Simulation summary

BLYP run on Al₃CuTi₄ in P3m1 finished: electronic density of states near the Fermi level (within about 0.2 eV) = 0.878 states/eV per atom